Computed values

[HSE06 on r2SCAN geometries] amorphous InGaZnO4 of low density (5.24 g/cm³), Zn atom (bonded to 3 O; 3.35 Å from the defect) at interstitial H (charge +1; as a hydroxyl; nearest metals In at 2.6 Å, Zn at 2.7 Å, Zn at 2.7 Å, Zn at 2.7 Å and Ga at 3.3 Å) (remark: such values missed their lab check; a learned potential made the glass): QCC C_Q for Zn-67 = 53.2 MHz